Ga2AgSe4 (#111), gold atom occupying a silver lattice site, 1 out of 4 | PET-OMat-S (machine-learned potential) | ΔE_sub: 0.22 eV
GaPtV6 (#200), neutral vacant platinum site, 32 atoms per supercell | r2SCAN+D3(BJ)-ATM | D(E) averaged from about 0.4 eV below to about 0.4 eV above EF: 1.175 states/eV per atom
Rh (Fm-3m), V substituting for Rh, 6.25% V | HSE06 | D(E) averaged from about 0.4 eV below to about 0.4 eV above EF: 0.893 states/eV per atom
Pd2Ca4N (#139), neutral oxygen at an interstitial site, 35-site supercell, all Δμ = 0 relative to the elemental phases | HSE06 (remark: doubtful: it includes the strain energy of another functional's geometry) | E_f: -3.59 eV